Simulation summary

## (110) CuCl surface, ligand transfer Cl* + HI → I* + HCl, which hands I to a top Cu atom (originally bonded to 3 Cl), simulation cell with a 1.60 nm² cross-section parallel to the surface
transition-state theory on RPBE//r2SCAN+rVV10 results
remark: r2SCAN+rVV10 missed its lab check on barriers; a lower path may exist; the whole slab distorted, so it may not be the real surface
base-10 logarithm of the forward rate per unoccupied site in s⁻¹, from the gas at 1 Torr, 150 °C: -2.7
base-10 logarithm of the forward rate per unoccupied site in s⁻¹, from the gas at 1 Torr, 250 °C: -1.9
base-10 logarithm of the forward rate per unoccupied site in s⁻¹, from the gas at 1 Torr, 350 °C: -1.3

## Hf substituted at the Ru position in non-crystalline Ru70Ta30, averaged over sites
RPBE on r2SCAN geometries results
remark: not checked against measurements; a learned potential made the glass; only 2 sites gave a value; sites were chosen for an easy hop of the host's atom
migration energy for exchange with a neighbouring Ru vacancy: 0.22 eV